Computed values

Sn3V2Ti4C3 (C2/c, #15) was studied in r2SCAN, where its magnetic moment equals 0.00 μB per atom. FeMnTl2Cl6 (C2/m, #12) was studied in r²SCAN+U+rVV10, where its magnetic moment equals 0.10 μB per atom.